DFT results

Calculations on the reaction O-H* + HfCl4 → O-HfCl3* + HCl (first ligand exchange) on Si(100)-(2×1) with OH-Si-Si-H dimers, all oriented the same way along the row (slab model with a 1.18 nm² lateral cell) with r2SCAN+rVV10 (remark: not checked against measurements) yield an adsorption energy before reaction (negative if bound) of -1.23 eV, a reaction energy with both reactants and products at infinite separation of -0.47 eV, a reaction energy from separated reactants to adsorbed products, before desorption of -0.76 eV and an energy cost of desorbing the gaseous product from the surface of 0.29 eV. Calculations on H at the P position in zincblende aluminum monophosphide with DD-RSH-CAM (remark: a further charge may be stable) yield a highest thermodynamically stable charge state of 2 e and a minimum stable charge state of -1 e. With RPBE on rescaled r2SCAN geometries, we obtain for a freestanding 1.8 nm thick membrane with (110) surface orientation, made of TiN (titanium(III) nitride) (Fm-3m) (12 ML thick) (remark: functionals differ widely on its moments) a largest atomic moment, m_max of 0.00 μB. Calculations on the reaction O-H* + Ru(tmm)(CO)3 → O-Ru(CO)3(tmm·H)* (Ru(tmm)(CO)3 = tricarbonyl(trimethylenemethane)ruthenium) at a full inhibitor layer of pyridine (bound by pyridine + H* → C5H6N*; 1.4 per nm²) on amorphous TiO2 with 4.1 OH per nm² (1.46 nm² cell) with HSE06-D3(BJ)//r2SCAN+rVV10 (remark: not checked against measurements; a higher saddle may lie on the way; an unconfirmed saddle; one patch of a glass that a learned potential made; the reference layer relaxed to a lower form) yield an energy of the transition state with respect to the separated reactants of 0.31 eV, a barrier height measured from the adsorbed state of 1.15 eV and a shift of the transition-state energy by the inhibitor, inhibited less uninhibited surface, each at its best site of 0.09 eV. Calculations on the reaction W(CO)5* → W(CO)4* + CO* (further dissociation; following W(CO)6 → W(CO)5* + CO*; the grafted W is bonded to four Mo of the surface) on clean (110) surface of Mo (slab model with a 1.12 nm² lateral cell) with RPBE//r2SCAN+rVV10 (remark: not checked against measurements; the initial surface has a lower form) yield a reaction energy of 0.38 eV and a ΔEr to the product at the lowest-energy site found of 0.22 eV. With r2SCAN+rVV10, we obtain for dicarbonyl(cyclopentadienyl)(ethyl)ruthenium adsorbed on amorphous SiO2 with 4.1 OH per nm² (1.45 nm² cell) (remark: not checked against measurements; one patch of a glass that a learned potential made; the slab has a lower form) an E_ads of the molecule (negative = bound) of -1.08 eV. With r2SCAN, we obtain for an O atom (bonded to 2 In and 1 Zn; 2.79 Å from the defect) at an O vacancy holding one H (charge -1; as H on metal; the missing O was bonded to 1 In, 1 Ga and 1 Zn; nearest metals Ga at 1.9 Å, Zn at 1.9 Å, In at 2.2 Å, In at 3.5 Å and Ga at 3.5 Å) in amorphous multicomponent oxide with In, Ga and Zn cations in a mole ratio of 2:1:2 (remark: such values missed their lab check; a learned potential made the glass; it may ionize in a larger cell; metals trap two of the electrons, and in HSE06 such forms are almost never as stable as charge +1) a ¹⁷O NMR quadrupolar coupling parameter C_Q of 4.88 MHz and a quadrupole asymmetry parameter η of 0.44. Calculations on SiF2 adsorbed on Si-terminated C54-TiSi2(111) with rev-vdW-DF2 yield a d(Si_ads–Ti_surf), shortest of 2.47 Å, a shortest Si-Si bond length at the adsorbate/surface interface of 2.58 Å and a largest F-Si bond length inside the adsorbate of 1.62 Å. With PBE0-D3(BJ), we obtain for the gas-phase reaction Ir(MeCp)(chd) + H2O → Ir(OH)(chd) + MeCpH (chd: 1,3-cyclohexadiene) (remark: not checked against measurements; the saddle lies below the separated products; the barrier from the reactants' complex may be much higher) an enthalpy of activation at 298 K (one step, relative to separated reactants) of 149.5 kJ/mol and an entropy of activation at 298 K and 1 bar (elementary step, from separated reactants) of -151 J/(mol K). With r2SCAN+rVV10//rev-vdW-DF2, we obtain for the reaction Ir(C2H4)2Cp(g) + 49/4 O2(g) → Ir(s) + 9 CO2(g) + 13/2 H2O(g) (remark: this method missed its lab check, putting depositions too far uphill) a ZPE-uncorrected reaction energy (electronic energies only) of -51.88 eV, a Gibbs free energy of reaction at 200 °C and 1 bar partial pressure of each gas of -52.74 eV, a Gibbs free energy of reaction at 300 °C and 1 bar partial pressure of each gas of -53.00 eV and a Gibbs free energy of reaction at 400 °C and 1 bar partial pressure of each gas of -53.26 eV. Calculations on Au4KSn2 (I-4c2) (relaxed using the r2SCAN functional) with LAK + Boltzmann transport with a constant relaxation time (remark: the same calculation in r2SCAN missed its lab check on Hall coefficients for a constant mean free path) yield a 295 K ordinary Hall coeff. (low field, B along a, − for electrons, + for holes) of -3.63 ×10⁻¹⁰ m³/C, a low-field ordinary Hall coefficient RH at 295 K for B ∥ c of 11.3 ×10⁻¹⁰ m³/C and an ordinary Hall coefficient R0 in the weak-field limit at 295 K, averaged over directions (negative for electron-like carriers) of 1.34 ×10⁻¹⁰ m³/C. Calculations on Gd at the Zr position in orthorhombic perovskite lead(II) zirconate (Pbam) with r2SCAN (remark: this charge state isn't settled) yield a Bader charge on Gd for defect charge state q = +1 of 2.20 e and a Bader charge on Gd for defect charge state q = -1 of 2.18 e. Calculations on the isolated neutral Cd–Tl diatomic system (lowest-energy state found, ratio of the interatomic potential to the unscreened nuclear repulsion) with scalar-relativistic r2SCAN (remark: not checked against measurements) yield a screening function φ(0.9 Å) of 0.00832, a screening function φ(1 Å) of 0.00591 and a screening function φ(1.1 Å) of 0.00424. With PBEsol, we obtain for grain-boundary diffusion of N along the Σ11 (113)[1-10] symmetric tilt boundary of fcc Rh (remark: the same calculation in r2SCAN missed its lab check) an activation enthalpy of diffusion in the [1-10] direction, including any defect formation enthalpy of 1.02 eV, an activation enthalpy of diffusion in the [33-2] direction, including any defect formation enthalpy of 1.10 eV, an activation energy in the easiest direction minus the bulk value of -0.37 eV and a Qgb,min − Q_bulk + E_seg of -0.85 eV. Calculations on Ni/Si-terminated NiSi(111) with adsorbed CH2CCHC with rev-vdW-DF2 yield a net Bader charge of the adsorbate of -2.73 e, an adsorbate-induced work function change, one adsorbate per 1.16 nm² of -0.41 eV and a harmonic ν_max of the adsorbate of 3105 cm^-1. Calculations on the gas-phase reaction RuCp2 + SiCl(OSiH3)3 → RuCpCl + Si(OSiH3)3(cyclo[CHCHCHCHCH]) (second reactant: a molecular model of a chloride; surface modeled: silica) with ωB97X-D3(BJ) yield an entropy of activation at 298 K and 1 bar (singlet pathway, from separated reactants) of -225.4 J/(mol K) and a ΔZPE‡ (singlet, relative to separated reactants) of 4.8 kJ/mol. With RPBE//r2SCAN+rVV10, we obtain for the reaction ZnBr2* → Zn vacancy + ZnBr2(g) at a top Zn atom (originally bonded to 5 F) on (110) surface of ZnF2 (periodic surface cell, 1.65 nm² in area) (remark: not checked against measurements) a ΔE_des of the etch product of 0.43 eV. With ωB97M-V/SMD//B3LYP-D4, we obtain for the third intermediate in the aqueous cleavage of the Si-N bond of Si(NH2)2F-NHSiH3 (a cluster model of silicon nitride) by HCl (3 further explicit waters, etchant at 1 mol/L, its parts already together, associative path; at this point: adduct) a bond order (Wiberg) of the Si–N linkage to the departing fragment of 0.47, an IAO-derived charge of the silicon center of 1.83 e, an intrinsic atomic orbital (IAO) charge of the departing nitrogen of -0.95 e and a Si–O Wiberg index for the newly created bond of 0.75. Calculations on an extra Ru atom in amorphous Al2SiO5 (mean over cells' lowest sites) with r2SCAN+rVV10 on r2SCAN geometries (remark: not checked against measurements; a learned potential made the glass) yield a (2+/3+) defect level above the top of the valence band of 0.64 eV, a (+/2+) defect level above the top of the valence band of 1.70 eV, a (0/+) defect level above the top of the valence band of 2.28 eV and a (-/0) defect level above the top of the valence band of 3.46 eV. With HSE06, we obtain for an O vacancy with added NH near the interface of amorphous Al2O3 on amorphous InGaZnO4 (0.6 Å into the amorphous Al2O3 from interface 1) (remark: one site in one model; the passivant doesn't stay bonded at the defect) a net spin magnetic moment in charge state +2 of 0.00 μB. With HSE06 on r2SCAN+rVV10 geometries, we obtain for Mg/Zr co-substituted wurtzite AlN with cation-site fractions of 25% Mg and 25% Zr (fully relaxed, single Al24Mg12Zr12N48 SQS) (remark: this method missed its lab check) a computed E_gap (counting any defect levels) of 2.87 eV. Calculations on atomic O adsorbed on 4H-SiC(000-1), with one H on each top C atom (coverage of 1.02 nm⁻²) with r2SCAN+rVV10 (remark: at best metastable, as a reacted form is lower in r2SCAN+rVV10; a bond of the surface opens) yield a deformation energy of the surface of 2.86 eV, an adsorbate-surface interaction energy E_int at the adsorbed geometry of -6.31 eV, an E_ads,nl (nonlocal dispersion part of the adsorption energy) of -0.09 eV, a ZPE change on adsorption of 0.11 eV and a highest-frequency harmonic mode of the adsorbate of 1169 cm^-1. Calculations on the etch step (*N)2(*NH)SiF + HF(g) + H2O(g) → (*N)(*NH)SiF2 + *NH + H2O(g) (HF breaking the Si-N back bond (to *N), with H2O as the proton's relay) on amorphous Si3N4 slab bearing 4.3 NH2 and 4.3 NH per square nanometer of surface (cleavage of the 1.78 Å bond of the Si initially coordinated by F at 1.61 Å and N at 1.70, 1.78 and 1.82 Å, cell area 1.16 nm²) with rev-vdW-DF2//r2SCAN+rVV10 (remark: r2SCAN+rVV10 missed its lab check on barriers; a lower path may exist; its edge-sharing tetrahedra may be unusually reactive; one patch of a glass that a learned potential made; one site of one small amorphous model; the surface is metastable, as it has a lower form) yield a barrier height ΔE‡ above the adsorbed pre-reaction complex of 1.48 eV, an energy of the transition state with respect to the infinitely separated reactants of 0.15 eV and an activation energy of the reverse reaction starting from the adsorbed products of 1.67 eV. With ωB97X-D3(BJ), we obtain for gaseous MoCl(PMe3)2⁺ (quintet, cation of: chlorobis(trimethylphosphine)molybdenum) an E_ZPE of 6.324 eV. With scalar-relativistic LDA, we obtain for an isolated pair of neutral He and Na atoms (lowest electronic state found, relative to the separate atoms) (remark: not checked against measurements) a two-body interaction energy at 2 Å separation of 0.254 eV, a two-body interaction energy at 2.2 Å separation of 0.168 eV, a two-body interaction energy at 2.4 Å separation of 0.115 eV, a two-body interaction energy at 2.6 Å separation of 0.078 eV, a two-body interaction energy at 2.8 Å separation of 0.051 eV and a two-body interaction energy at 3 Å separation of 0.032 eV. With rev-vdW-DF2, we obtain for CH2CNCH2(a) → CH2N(a) + CH2C(a), RhAl(110), Al/Rh termination (remark: not checked against measurements) a ΔE_rxn (species adsorbed separately) of 0.02 eV. With CCSD(T)//ωB97X-D3(BJ), we obtain for dissociative electron capture by PbH yielding Pb⁻ + H in the gas phase (remark: not checked against measurements) a 0 K thermochemical threshold energy of 1.40 eV. With HSE06, we obtain for interstitial N in AsIn4P3 (P-43m) (atomically ordered alloy, each species in equilibrium with its pure elemental phase) (remark: a lower state may be missing; not checked against measurements) a ΔHf (EF = E_VBM + Eg/2) of 2.54 eV, a stable charge state q at midgap EF of 0.00 e, an energy of formation for net charge +1 with the electron chemical potential at the VBM of 2.22 eV and an energy of formation for net charge 0 with the electron chemical potential at the VBM of 2.54 eV. Calculations on Hf-substituted InGaZnO4 (R3m, 25% of the In sublattice, 3.1×10²¹ cm⁻³) (crystalline, Ga and Zn in distinct layers, ordered neutral dopants, lattice constants fixed at pristine r2SCAN values, SOC neglected) with r2SCAN (remark: not checked against measurements) yield a VBM energy of the doped crystal relative to the pristine VBM, after alignment at the host cores of 0.032 eV, a retained spectral weight at the valence band maximum (VBM) of 98 %, a percentage contribution of hafnium to the valence band maximum (VBM) of 0.1 %, a change in CBM energy due to doping, with the host atom cores as reference of 0.107 eV, a CBM spectral weight of 97 % and a proportion of the CBM wavefunction residing on Hf of 2.7 %. Calculations on gaseous (COF)2 (name: oxalyl fluoride) with ωB97M-V//ωB97X-D3(BJ) yield an ionization energy without geometry relaxation of 12.51 eV, an adiabatic ionisation energy of 12.02 eV and an EA_ad of 1.49 eV. With PBE0-D3(BJ)//ωB97X-D3(BJ), we obtain for the gas-phase dissociative ionization e⁻ + ZrCp2Cl → ZrCp2 + Cl⁺ + 2 e⁻ (remark: not checked against measurements) a 0 K thermochemical threshold energy of 18.13 eV. With PBEsol + Boltzmann transport with a constant mean free path, we obtain for N5Ta4 (I4/m) (relaxed using the r2SCAN functional) (remark: the same calculation in r2SCAN missed its lab check; so anisotropic that a polycrystal's value can lie far from the mean) a 295 K ordinary Hall coeff. (low field, B along a, − for electrons, + for holes) of -2.26 ×10⁻¹⁰ m³/C, a low-field ordinary Hall coefficient RH at 295 K for B ∥ c of -11.8 ×10⁻¹⁰ m³/C and an ordinary Hall coefficient R0 in the weak-field limit at 295 K, averaged over directions (negative for electron-like carriers) of -5.44 ×10⁻¹⁰ m³/C.